First-principles data

compound & system & theory & remark & initial-state O 1s core-level binding energy shift relative to the O average in the defect-free film [eV] & ΔE_B(O 1s, initial state) with respect to the same site in the defect-free cell [eV] \\
\hline
amorphous phase of In-Ga-Zn-O with 2:1:3 cation stoichiometry & O atom (bonded to 3 Zn; to 4 Zn without the defect; 3.65 Å from the defect) at an O vacancy (charge +2; the missing O was bonded to 1 In, 1 Ga and 2 Zn; nearest metals Zn at 2.2 Å, Ga at 2.3 Å, Zn at 2.4 Å, In at 2.6 Å and Zn at 3.4 Å) & r2SCAN & not checked against measurements; a learned potential made the glass; without the cell's charged background, about 0.2 eV higher per unit of positive charge; with the core hole its sign may differ & -0.74 & -0.61 \\
amorphous phase of In-Ga-Zn-O with 2:3:1 cation stoichiometry & O atom (bonded to 1 In and 2 Ga; 1.50 Å from the defect) at interstitial H (charge -1; as a hydroxyl; nearest metals Ga at 2.3 Å, Ga at 2.4 Å, In at 2.7 Å, In at 2.8 Å and In at 3.0 Å) & r2SCAN & not checked against measurements; a learned potential made the glass; metals trap two of the electrons, and in HSE06 such forms are almost never as stable as charge +1; includes a lasting rearrangement of the glass; without the cell's charged background, about 0.2 eV higher per unit of positive charge; with the core hole its sign may differ & -0.31 & 0.47 \\
amorphous Ga2O3 & O atom (bonded to 3 Ga; 3.77 Å from the defect) at interstitial H (charge -1; as a hydroxyl; nearest metals Ga at 2.4 Å, Ga at 2.4 Å, Ga at 2.5 Å, Ga at 3.0 Å and Ga at 3.2 Å) & r2SCAN & not checked against measurements; a learned potential made the glass; metals trap two of the electrons; without the cell's charged background, about 0.2 eV higher per unit of positive charge; with the core hole its sign may differ & 0.49 & -0.16 \\
amorphous In-Ga oxide (In:Ga = 1:5) & O atom (bonded to 1 In and 3 Ga; 2.92 Å from the defect) at an O vacancy holding one H (charge +1; as H on metal; the missing O was bonded to 3 Ga; nearest metals Ga at 2.0 Å, Ga at 2.1 Å, Ga at 2.2 Å, In at 3.5 Å and In at 3.7 Å) & r2SCAN & not checked against measurements; a learned potential made the glass; without the cell's charged background, about 0.2 eV higher per unit of positive charge; with the core hole its sign may differ & 0.53 & 0.00 \\
a-In-Zn-O (cation ratio In:Zn = 2:1) & O atom (bonded to 3 In and 1 Zn; 2.79 Å from the defect) at interstitial H (charge -1; as a hydroxyl; nearest metals Zn at 2.4 Å, In at 2.5 Å, Zn at 2.8 Å, Zn at 2.8 Å and Zn at 2.9 Å) & r2SCAN & not checked against measurements; a learned potential made the glass; it may ionize in a larger cell; metals trap two of the electrons, and in HSE06 such forms are almost never as stable as charge +1; includes a lasting rearrangement of the glass; without the cell's charged background, about 0.2 eV higher per unit of positive charge; with the core hole its sign may differ & -0.20 & -0.17 \\
amorphous InGaZnO4 (cooled at 270 K/ps) & O atom (bonded to 1 In and 2 Ga; 2.46 Å from the defect) at an O vacancy with one H 3.6 Å away (charge -1; as H on metal; the missing O was bonded to 2 In and 1 Ga; the metals nearest to the vacant site are Zn at 1.5 Å, In at 1.9 Å, Zn at 2.1 Å, Zn at 2.6 Å and Ga at 3.0 Å) & r2SCAN & not checked against measurements; a learned potential made the glass; metals trap two of the electrons, and in HSE06 such forms are almost never as stable as charge +1; includes a lasting rearrangement of the glass; without the cell's charged background, about 0.2 eV higher per unit of positive charge; with the core hole its sign may differ & -0.11 & -0.04 \\
amorphous phase of In-Ga-Zn-O with 1:4:1 cation stoichiometry & O atom (bonded to 2 In and 2 Ga; 2.80 Å from the defect) at an O vacancy (charge +2; the missing O was bonded to 1 In and 2 Ga; nearest metals In at 1.8 Å, Ga at 2.2 Å, Ga at 2.5 Å, In at 3.2 Å and Ga at 3.5 Å) & r2SCAN & not checked against measurements; a learned potential made the glass; includes a lasting rearrangement of the glass; without the cell's charged background, about 0.2 eV higher per unit of positive charge; with the core hole its sign may differ & 0.23 & 0.41 \\
amorphous Ga-Zn oxide (Ga:Zn = 1:5) & O atom (bonded to 4 Zn; 3.59 Å from the defect) at an O vacancy (charge +2; the missing O was bonded to 1 Ga and 3 Zn; nearest metals Zn at 1.8 Å, Zn at 2.1 Å, Zn at 2.3 Å, Ga at 2.5 Å and Zn at 3.2 Å) & r2SCAN & not checked against measurements; a learned potential made the glass; without the cell's charged background, about 0.2 eV higher per unit of positive charge; with the core hole its sign may differ & -0.36 & -0.23 \\
In2O3 (amorphous) & O atom (bonded to 4 In; 3.54 Å from the defect) at an O vacancy (charge +2; the missing O was bonded to 4 In; nearest metals In at 2.1 Å, In at 2.3 Å, In at 2.6 Å, In at 2.7 Å and In at 3.3 Å) & r2SCAN & not checked against measurements; a learned potential made the glass; without the cell's charged background, about 0.2 eV higher per unit of positive charge; with the core hole its sign may differ & 0.17 & -0.01 \\
a-In-Ga-O (cation ratio In:Ga = 1:2) & O atom (bonded to 1 In and 2 Ga; 2.74 Å from the defect) at an O vacancy holding two H (charge 0; as two H on metals; the missing O was bonded to 2 Ga; nearest metals Ga at 1.7 Å, Ga at 1.9 Å, Ga at 2.6 Å, In at 3.4 Å and In at 3.5 Å) & r2SCAN & not checked against measurements; a learned potential made the glass; includes a lasting rearrangement of the glass; with the core hole its sign may differ & 0.19 & 0.13 \\
a-Ga-Zn-O (cation ratio Ga:Zn = 5:1) & O atom (bonded to 2 Ga and 1 Zn; 3.68 Å from the defect) at interstitial H (charge -1; as a hydroxyl; nearest metals Zn at 2.3 Å, Ga at 2.3 Å, Ga at 2.4 Å, Ga at 2.7 Å and Ga at 3.0 Å) & r2SCAN & not checked against measurements; a learned potential made the glass; metals trap two of the electrons; includes a lasting rearrangement of the glass; without the cell's charged background, about 0.2 eV higher per unit of positive charge; with the core hole its sign may differ & 0.21 & 0.53 \\
a-Ga-Zn-O (cation ratio Ga:Zn = 1:2) & O atom (bonded to 1 Ga and 3 Zn; 3.30 Å from the defect) at an O vacancy holding two H (charge 0; as two H on metals; the missing O was bonded to 4 Zn; nearest metals Zn at 1.6 Å, Zn at 1.8 Å, Zn at 2.3 Å, Zn at 2.6 Å and Zn at 3.4 Å) & r2SCAN & not checked against measurements; a learned potential made the glass; with the core hole its sign may differ & 0.03 & 0.56 \\
a-In-Zn-O (cation ratio In:Zn = 1:5) & O atom (bonded to 3 In and 1 Zn; 2.74 Å from the defect) at an O vacancy with one H 2.6 Å away (charge +1; as H on metal; the missing O was bonded to 1 In and 3 Zn; the metals nearest to the vacant site are Zn at 2.4 Å, Zn at 2.6 Å, Zn at 2.7 Å, In at 2.9 Å and Zn at 3.1 Å) & r2SCAN & not checked against measurements; a learned potential made the glass; includes a lasting rearrangement of the glass; without the cell's charged background, about 0.2 eV higher per unit of positive charge; with the core hole its sign may differ & 0.11 & 0.22 \\
amorphous phase of In-Ga-Zn-O with 2:1:2 cation stoichiometry & O atom (bonded to 1 In and 2 Zn; 3.03 Å from the defect) at an O vacancy holding two H (charge 0; as two H on metals; the missing O was bonded to 2 In and 1 Zn; nearest metals Zn at 2.0 Å, In at 2.1 Å, Zn at 2.9 Å, In at 3.1 Å and Zn at 3.4 Å) & r2SCAN & not checked against measurements; a learned potential made the glass; includes a lasting rearrangement of the glass; with the core hole its sign may differ & 0.49 & 0.25 \\
a-Ga-Zn-O (cation ratio Ga:Zn = 1:1) & O atom (neighbours Ga at 1.80 Å (which has 4 O), Zn at 1.93 Å (4 O), Zn at 1.93 Å (4 O); 3.3 Å from the defect) at an O vacancy holding one H (charge -1; as H on metal; the missing O was bonded to 2 Ga and 1 Zn; nearest metals Ga at 1.9 Å, Zn at 2.1 Å, Ga at 2.6 Å, Zn at 3.0 Å and Zn at 3.1 Å) & r2SCAN & not checked against measurements; a learned potential made the glass; metals trap two of the electrons; without the cell's charged background, about 0.2 eV higher per unit of positive charge; with the core hole its sign may differ & -0.29 & -0.83 \\
a-In-Zn-O (cation ratio In:Zn = 1:2) & O atom (bonded to 2 In and 2 Zn; 2.42 Å from the defect) at an O vacancy holding one H (charge -1; as H on metal; the missing O was bonded to 4 Zn; nearest metals Zn at 1.7 Å, Zn at 1.7 Å, Zn at 1.9 Å, Zn at 2.3 Å and Zn at 3.2 Å) & r2SCAN & not checked against measurements; a learned potential made the glass; it may ionize in a larger cell; metals trap two of the electrons, and in HSE06 such forms are almost never as stable as charge +1; without the cell's charged background, about 0.2 eV higher per unit of positive charge; with the core hole its sign may differ & 0.14 & 0.04 \\